Computed values

compound  case  functional  remark  result
H transfer from adsorbed Mo(OH)Cl$_4$ to the Mo/Si-terminated tetragonal MoSi$_2$(110) surface to give MoOCl$_4$* and H*  -  rev-vdW-DF2  this method puts whole depositions too far uphill  reaction energy (each species adsorbed separately) 0.07 eV
H loss from cyclo[CH$_2$CH$_2$CH$_2$CH$_2$CH$_2$CH]* to the surface, giving cyclo[CH$_2$CH$_2$CH$_2$CH$_2$CHCH]* + H*, on Mo(111)  -  optB88-vdW//rev-vdW-DF2  not checked against measurements  reaction energy (each species adsorbed separately) -0.34 eV
CHCC(C)CHCHC* dissociation to CCHCHC(C)CC* + H* at the (211) surface of iridium  -  optB88-vdW//rev-vdW-DF2  not checked against measurements  reaction energy (each species adsorbed separately) 0.07 eV
hydroxylated m-ZrO$_2$($\bar{1}$11) with 4.5 bridging OH/nm²  reaction HfCp(OMe)3 → Hf(C5H5)(OMe)2* + OMe* (with one of the surface's OH pulled off it and onto the Hf; HfCp(OMe)3 = (cyclopentadienyl)trimethoxohafnium), 1.33 nm² supercell  rev-vdW-DF2//r2SCAN+rVV10  not checked against measurements; the product is barely a minimum  reaction energy (from the separated reactants to the adsorbed products) -1.87 eV
the reaction Ru(dmpd)* → Ru(CH3C(CH)CHC(CH2)CH3)* + H* on Ru(10-15)  dmpd: 2,4-dimethylpentadienyl  optB88-vdW//rev-vdW-DF2  this method puts whole depositions too far uphill  reaction energy (each species adsorbed separately) -0.36 eV
NiO* dissociation to Ni* and O* on the Ni(111) surface  -  optB88-vdW//rev-vdW-DF2  this method puts whole depositions too far uphill  reaction energy (each species adsorbed separately) -0.16 eV
clean (100)-oriented TiN surface  reaction [C4H9S]* + ZrCl4 → Cl* + [C4H9S]ZrCl3 at a full inhibitor layer of butanethiol (bound by BuSH → C4H9S* + ½ H2; 5.6 per nm²), 1.78 nm² supercell  r2SCAN+rVV10  not checked against measurements; in the adsorbed product the ligand only bridges to the surface; other bonds change too; the reference layer relaxed to a lower form  reaction energy (from the separated reactants to the adsorbed products) 0.58 eV
elementary step SiHCH₃* + * → SiCH₃* + H* on NbSi₂(101̄2) with Si termination  -  optB88-vdW//rev-vdW-DF2  not checked against measurements  reaction energy (each species adsorbed separately) -0.35 eV
Ta(NH)Br$_4$* decomposition to TaBr$_4$* and NH* over the N-terminated (10$\bar{1}$1) facet of epsilon-TaN  -  RPBE//rev-vdW-DF2  this method puts whole depositions too far uphill  reaction energy (each species adsorbed separately) -0.55 eV
reaction HCl* → Cl* + H* on Si-terminated CoSi2(111) precovered with 8.1 Cl per nm²  surface cell area 1.12 nm²  optB88-vdW//rev-vdW-DF2  not checked against measurements; the surface itself rearranges  reaction energy (each species adsorbed separately) 0.60 eV
SiClCH₂CHCH₂(ads) → CH₂CHCH₂(ads) + SiCl(ads) on IrSi(011) with Si termination, axes b < a < c  -  RPBE//rev-vdW-DF2  not checked against measurements  reaction energy (each species adsorbed separately) -0.11 eV
clean (111) facet of Cu  reaction Hf(NMe2)4 → C8H23HfN4* + H* (by C-H scission; Hf(NMe2)4 = tetrakis(dimethylamido)hafnium) at a full inhibitor layer of thiophene (bound by thiophene → C4H3S* + ½ H2; 4.7 per nm²), less one molecule per cell,, 1.48 nm² supercell  optB88-vdW//r2SCAN+rVV10  not checked against measurements; a product has no bond to the surface, and might desorb  reaction energy (from the separated reactants to the adsorbed products) -0.16 eV
H loss from cyclo[C(CH$_2$CH$_3$)CH$_2$CH$_2$CH$_2$CH]* to the surface, giving cyclo[C(CH$_2$CH$_3$)CH$_2$CH$_2$CHCH]* + H*, on Co(0001)  -  optB88-vdW//rev-vdW-DF2  not checked against measurements  reaction energy (each species adsorbed separately) -0.11 eV
(101)-oriented alpha-cristobalite SiO$_2$ with a silanol number of 4.9 OH/nm2 (all single silanols)  reaction O-SiH2(NEt2)* + NH2 → O-SiH2(NEtCHMe)* + NH3 (hydrogen abstraction by a radical; following O-H* + SiH2(NEt2)2 → O-SiH2(NEt2)* + HNEt2; the grafted Si is bonded to one O of the surface), 1.63 nm² supercell  r2SCAN+rVV10  not checked against measurements  reaction energy (from the separated reactants to the separated products) -0.69 eV; reaction energy (from the separated reactants to the adsorbed products, before desorption) -0.85 eV; desorption energy of the gaseous product 0.16 eV
CH$_3$CO(a) → CH$_3$C(a) + O(a) on NiSi(111)-Ni/Si  -  r2SCAN+rVV10//rev-vdW-DF2  not checked against measurements  reaction energy (each species adsorbed separately) -0.85 eV
model native oxide of Cu: Cu$_2$O(100), bridging OH coverage 5.6 per nm²  reaction [C2H5O]* + Hf(NMe2)4 → NMe2* + [C2H5O]Hf(NMe2)3 (Hf(NMe2)4 = tetrakis(dimethylamido)hafnium) at a full inhibitor layer of ethanol (bound by EtOH + OH* → C2H5O* + H2O; 5.6 per nm²), 1.43 nm² supercell  optB88-vdW//r2SCAN+rVV10  not checked against measurements; in the adsorbed product the ligand only bridges to the surface  reaction energy (from the separated reactants to the adsorbed products) 1.14 eV
clean (110) facet of W  reaction HfCp(NMe2)3 → C11H22HfN3* + H* (by C-H scission; HfCp(NMe2)3 = (cyclopentadienyl)tris(dimethylamido)hafnium) at a full inhibitor layer of trimethylamine (bound by NMe3 → C3H8N* + ½ H2; 3.4 per nm²), 1.48 nm² supercell  optB88-vdW//r2SCAN+rVV10  not checked against measurements; a product has no bond to the surface, and might desorb; the inhibitors move aside, over an unknown barrier  reaction energy (from the separated reactants to the adsorbed products) 0.48 eV
reaction Ni(CH2CHCH2)(Cp)* → Ni(CH2CCH2)(Cp)* + H* on Ni-terminated δ-Ni2Si(100) (axes b < a < c)  -  RPBE//rev-vdW-DF2  this method puts whole depositions too far uphill  reaction energy (each species adsorbed separately) 0.50 eV
otherwise clean silicon (001)-(2×1) surface  reaction SiH3* → SiH2* + H* (decomposition of an adsorbed fragment; the group's H moves to a surface Si atom that is bonded to its site, and its Si atom bonds to a surface Si atom that is bonded to its site) at neighbouring atoms of two dimers in one row (Si-SiH3 and Si-H), 2.36 nm² surface cell  HSE06-D3(BJ)//r2SCAN+rVV10  not checked against measurements; a state with two lone dangling bonds may have a lower, spin-polarized form  reaction energy -0.20 eV
amorphous HfO$_2$ surface with an OH density of 6.7 nm⁻²  reaction butanal → C4H7O* + H* (as an enolate), 1.19 nm² supercell  r2SCAN+rVV10  not checked against measurements; one patch of a glass that a learned potential made  reaction energy (from the separated reactants to the adsorbed products, with the surface annealed) -0.99 eV
reaction TiCl4* + Al* → TiCl3* + AlCl* on Al-terminated γ-TiAl(110)  -  r2SCAN+rVV10//rev-vdW-DF2  this method puts whole depositions too far uphill; the energy of spin polarization is rev-vdW-DF2's; the slab's lower magnetic state isn't used  reaction energy (each species adsorbed separately) -0.44 eV
reaction between adsorbed Al(CH$_3$CH(CH$_2$)CH$_3$)2 and adsorbed Ta(CH$_3$)$_3$Cl$_2$ yielding Al(CH$_3$CH(CH$_2$)CH$_3$)2Cl and Ta(CH$_3$)$_3$Cl adsorbates on aluminum-terminated Al$_3$Ta(110)  -  optB88-vdW//rev-vdW-DF2  this method puts whole depositions too far uphill; an adsorbed state has a lower form, perhaps behind a barrier; a pose with a barely broken bond is lower  reaction energy (each species adsorbed separately) -2.00 eV
HCO(ads) → CH(ads) + O(ads) on Rh(111) at a CHC precoverage of 4.0 nm⁻²  surface cell area 1.01 nm²  r2SCAN+rVV10//rev-vdW-DF2  not checked against measurements; the surface itself rearranges; the layer rearranges into a lower form than its reference; the slab's lower magnetic state isn't used  reaction energy (each species adsorbed separately) -0.25 eV
otherwise clean Si$_{0.25}$Ge$_{0.75}$(001)-2x1  reaction Cl* + H* → HCl(g) (recombinative desorption) at the two atoms of one dimer (Si-Cl and Si-H), 2.51 nm² surface cell  RPBE//r2SCAN+rVV10  not checked against measurements; one random arrangement of the alloy  reaction energy (to the separated products) 2.24 eV